DFT results

Crystal & Symmetry & System & Method & Remark & Result \\
\hline
rhombohedral hafnium indium carbide & R3m, #160 & - & DFT-PBEsol & - & density of states within about 0.4 eV of the Fermi level 0.307 states/eV per atom \\
Zr4C3P & P63/mmc & Ta substituting for Zr (6-fold site), 1 in 24 & DFT-PBEsol & - & density of states within about 0.4 eV of the Fermi level 0.239 states/eV per atom \\
cubic PrNi$_{4}$Cd & F$\bar{4}$3m, #216 & - & BEEF-vdW & - & density of states within about 0.4 eV of the Fermi level 2.096 states/eV per atom; largest spin moment on one atom 0.227 μB \\
tetragonal CaNbPd$_{6}$ & P4/mmm, #123 & - & optB88-vdW & doubtful & density of states within about 0.4 eV of the Fermi level 0.476 states/eV per atom \\
tetragonal Ni$_{3}$Fe & P4/mmm, #123 & Mn replacing Ni (Mn$_{Ni}$) (next to 12 Ni), substitution level 1/24 & DFT-r2SCAN & - & density of states within about 0.4 eV of the Fermi level 0.833 states/eV per atom; spin polarisation near the Fermi level -65.69 %; net spin moment of the cell 42.49 μB; largest spin moment on one atom 3.639 μB \\
ScNb2O6 & P21/c & - & MS-B86bl & - & density of states within about 0.4 eV of the Fermi level 0.385 states/eV per atom \\
tetragonal Ti$_{2}$VMo$_{5}$ & I4/mmm, #139 & - & DFT-PBEsol & - & density of states within about 0.4 eV of the Fermi level 1.006 states/eV per atom \\
URh2B2C & I4/mmm, #139 & - & DFT (LDA) & - & density of states within about 0.4 eV of the Fermi level 1.131 states/eV per atom; spin polarisation near the Fermi level 53.61 %; largest spin moment on one atom 1.456 μB \\